DFT results

Within r²SCAN, the (010) facet of orthorhombic CrSc2C3 in Pbam (C-terminated, with Sc beneath) is found to have a m_loc of the uppermost Cr sites of 1.60 Bohr magnetons.
Within r2SCAN+U, the (100) facet of monoclinic Ni2Ge3O8 in C2/m (Ni-terminated, with 2 O beneath) is found to have a m_loc of the uppermost Ni sites of 1.59 Bohr magnetons.